Q: What does r2SCAN+U give for Fe2ScSnO6 [P1]?
A: The Sn 5p PDOS per atom integrated over occupied states is 0.9, the normalized first moment of the occupied Sn 5p projected density of states about the VBM is -5.54 eV, the O 2p PDOS per atom integrated over occupied states is 5.1 and the normalized first moment of the occupied O 2p projected density of states about the VBM is -4.03 eV.

Task: estimate the r2SCAN result for SrO [P63/mmc].
Answer: O 2p PDOS per atom integrated over occupied states 5.4 and normalized first moment of the occupied O 2p projected density of states about the VBM -0.92 eV

Q: What does r2SCAN give for Sr4RhO6 [R-3c]?
A: The elastic shear modulus is 55.1 GPa, the modulus of elasticity is 141 GPa, the Poisson's ratio is 0.28, the mass density is 5.64 g/cc, the B is 104 GPa and the universal elastic anisotropy index is 0.21.

Task: estimate the r2SCAN result for Mg2Pd3Ga [Cmmm].
Answer: density of states at the Fermi energy 0.38 per eV per atom

Task: estimate the r2SCAN result for CaCuN [P4/mmm].
Answer: Im ε_inter at ħω = 3 eV 6.0 and Im ε_inter at ħω = 5 eV 3.0

Task: estimate the r2SCAN result for Ta3Ga [Cmcm].
Answer: L* (CIELAB colour) 79, CIELAB a* 1, yellowness (b*) 5 and CIELAB chroma C* 5

Task: estimate the r2SCAN result for Cs2Pa3OsO12 [R-3m].
Answer: net magnetization 0.034 T and degree of spin polarisation at the Fermi energy 100 %

Q: What does r2SCAN give for LaGa2Al [Cmcm]?
A: The principal EFG component Vzz at the La site is -2.13 ×10²¹ V/m², the ηQ(La) is 0.75, the magnitude of CQ(La) is 10.6 MHz, the highest-frequency La NQR line is 2.14 MHz, the principal EFG component Vzz at the Ga site is -1.65 ×10²¹ V/m² and the ηQ(Ga) is 0.35.